DFT results

Ge4SeS3 (space group P-1), Hf on Ge's site, an ordered alloy, on the 2i site with 3 S neighbours at a mean 2.44 Å | HSE06 (remark: a less sure level) | PL FWHM (300 K, hole capture, initial charge +1): 0.26 eV
Zn2SnO4 (space group P4122), In on Sn's site | DD-RSH-CAM (remark: a charge may not be stable; this method missed its lab check on levels) | 300 K emission peak width (FWHM) for capture of a CBM electron by the 0 charge state: 0.73 eV
C-type scandium(III) oxide, cobalt substituting for scandium, on the 8a site with 6 O neighbours at a mean 2.12 Å | HSE06 (remark: this method missed its lab check on levels) | 300 K emission peak width (FWHM) for capture of a CBM electron by the 0 charge state: 0.65 eV
Al4Sb3As (space group P-43m), tungsten substituting for aluminum, an ordered alloy | DD-RSH-CAM | 300 K emission peak width (FWHM) for capture of a CBM electron by the +1 charge state: 0.25 eV
InAl7N8 (space group Cm), Nb on Al's site, an ordered alloy, on the 4b site with 4 N neighbours at a mean 1.90 Å | DD-RSH-CAM | PL FWHM (300 K, hole capture, initial charge +1): 0.65 eV
1T-hafnium(IV) sulfide (space group P-3m1), rhenium substituting for hafnium | HSE06 | PL FWHM (300 K, hole capture, initial charge -1): 0.34 eV
YAG (yttrium aluminium garnet) (space group Ia-3d), lead substituting for yttrium | HSE06 (remark: a charge may not be stable; this method missed its lab check on levels) | 300 K emission peak width (FWHM) for capture of a CBM electron by the 0 charge state: 0.70 eV
stibnite antimony(III) sulfide (space group Pnma), carbon substituting for antimony, on the 4c site with 5 S neighbours at a mean 2.70 Å | DD-RSH-CAM (remark: a charge may not be stable; this method missed its lab check on levels) | PL FWHM (300 K, hole capture, initial charge -1): 0.32 eV
InAl3As4 (space group P-43m), palladium substituting for aluminum, an ordered alloy | DD-RSH-CAM | 300 K emission peak width (FWHM) for capture of a CBM electron by the 0 charge state: 0.24 eV
B-niobia, interstitial tungsten | HSE06 (remark: a lower state may be missing; an unsure finite-size correction; a charge may not be stable; the guest may have taken a host atom's site; this method missed its lab check on levels) | PL FWHM (300 K, hole capture, initial charge +5): 0.79 eV
Al7BN8 (space group Cm), silver substituting for boron, an ordered alloy | DD-RSH-CAM | 300 K emission peak width (FWHM) for capture of a CBM electron by the -1 charge state: 0.56 eV
hafnium(IV) silicate (space group I41/amd), iridium substituting for silicon | HSE06 | PL FWHM (300 K, hole capture, initial charge -1): 0.65 eV
luzonite Ga3AlAs4 (space group P-43m), Pt on Ga's site, an ordered alloy | HSE06 | 300 K emission peak width (FWHM) for capture of a CBM electron by the 0 charge state: 0.23 eV
InAl3P4 (space group P-43m), manganese substituting for aluminum, an ordered alloy | DD-RSH-CAM (remark: this method missed its lab check on levels) | 300 K emission peak width (FWHM) for capture of a CBM electron by the 0 charge state: 0.22 eV
GaAl3P4 (space group P-43m), tantalum substituting for aluminum, an ordered alloy | DD-RSH-CAM | PL FWHM (300 K, hole capture, initial charge 0): 0.23 eV
InAlP2 (space group P-4m2), manganese substituting for aluminum | HSE06 (remark: this method missed its lab check on levels) | 300 K emission peak width (FWHM) for capture of a CBM electron by the 0 charge state: 0.26 eV